First-principles data

With r²SCAN+rVV10, we obtain for fcc Ag(111) deposited on monoclinic TaAs$_2$(10-1) a work of interfacial separation of 1.38 J m⁻², a closest atomic contact across the interface of 2.51 Å and a Φ(Ag) − Φ(TaAs$_2$) of -0.593 eV.
Calculations on cubic LuS(100) deposited on tetragonal Ga$_2$AsP(100) [zincblende (110)] with r²SCAN+rVV10 (remark: this method failed a lab check: work of separation) yield a work of interfacial separation of 1.48 J m⁻².
Calculations on cubic AlAs(110) deposited on monoclinic Al$_2$O$_3$(100), fit 2 with r²SCAN+rVV10 yield a work of interfacial separation of 0.306 J m⁻², a closest atomic contact across the interface of 1.91 Å and a potential step due to the interface dipole of 1.08 eV.
With r²SCAN+rVV10, we obtain for rhombohedral LaCuO$_2$(01-12) deposited on monoclinic Al$_2$O$_3$(100) a work of interfacial separation of 0.857 J m⁻², a closest atomic contact across the interface of 1.92 Å and a potential step due to the interface dipole of -0.911 eV.
With r²SCAN+rVV10, we obtain for P4/mmm MnAl(001) on Pnma TiB(001) a work of interfacial separation of 4.14 J m⁻² and a closest atomic contact across the interface of 2.16 Å.
Calculations on R-3m PdCoO2(0001) on Pnma TiSi(001) with r²SCAN+rVV10 yield a work of interfacial separation of 4.92 J m⁻², a closest atomic contact across the interface of 2.28 Å and a Φ(PdCoO$_2$) − Φ(TiSi) of 0.613 eV.
With r²SCAN+rVV10, we obtain for cubic GaP(110) deposited on rhombohedral GeSb$_2$Te$_4$(0001) a work of interfacial separation of 0.298 J m⁻², a closest atomic contact across the interface of 3.38 Å and a potential step due to the interface dipole of 0.301 eV.
With r²SCAN+rVV10, we obtain for tetragonal Zr$_2$Ni(211) deposited on rock-salt MgO(100) (remark: this method failed a lab check: work of separation) a work of interfacial separation of 1.27 J m⁻².